First-principles data

PET-OMAD-S (machine-learned potential) run on Ga₅In₂As₇ in R3m, rhombohedral finished: bulk modulus B0 = 60 GPa
GGA-PBEsol run on vanadium diboride in P6₃/mmc, hexagonal finished: bulk modulus B0 = 278 GPa; vs experiment: VB2 (P6/mmm): bulk modulus = 322 GPa
PET-OMAD-S (machine-learned potential) run on Zn₂Hg₂SeTe₃ in R3m, rhombohedral finished: bulk modulus B0 = 46 GPa
SevenNet-0 (machine-learned potential) run on Sn₂GaCuO₆ in R3, rhombohedral finished: bulk modulus B0 = 143 GPa
PET-OMat-S (machine-learned potential) run on Ge₃Si₃N₈ in C2, monoclinic finished: bulk modulus B0 = 216 GPa
MACE-MPA-0 (machine-learned potential) run on Zn₄MgO₅ in R3m, rhombohedral finished: bulk modulus B0 = 127 GPa
EAM (force field) run on Ni₉Fe in P6̄m2, hexagonal finished: bulk modulus B0 = 152 GPa
MACE-MPA-0 (machine-learned potential) run on CaBa₃As₂O in P4/mmm, tetragonal finished: bulk modulus B0 = 28 GPa
GGA-PBE run on fcc rhodium finished: bulk modulus B0 = 253 GPa; vs experiment: bulk modulus = 280.1 GPa (fcc)
SevenNet-0 (machine-learned potential) run on SnHfBa₄O₈ in C2/m, monoclinic finished: bulk modulus B0 = 97 GPa
PET-OMAD-S (machine-learned potential) run on HgZn3Se2Te2 in P3m1 finished: bulk modulus B0 = 50 GPa
PET-OMat-S (machine-learned potential) run on Ni5S8 in C2/m finished: bulk modulus B0 = 66 GPa
SevenNet-0 (machine-learned potential) run on tellurium in C2/m, monoclinic (remark: doubtful) finished: bulk modulus B0 = 49 GPa; vs experiment: Te (P3121): bulk modulus = 23.3 GPa (298 K)
MACE-MPA-0 (machine-learned potential) run on Bi₄O₄TeSe in Cmmm, orthorhombic finished: bulk modulus B0 = 86 GPa
PET-OMAD-S (machine-learned potential) run on Y₂GaN₃ in P3m1, trigonal finished: bulk modulus B0 = 122 GPa
MACE-MPA-0 (machine-learned potential) run on AuCrV₂ in P4/mmm, tetragonal (remark: doubtful: it relaxed to a cell whose proportions differ from the given one's by over 8%) finished: bulk modulus B0 = 150 GPa